Computed values

RuCoW8Ta10 (I4/mmm, tetragonal) was studied in HSE06 (remark: doubtful: it includes the strain energy of another functional's geometry), where its energy of mixing from Ta5W4Ru and Ta5W4Co in the P4/mmm structure equals 9.260 meV/atom.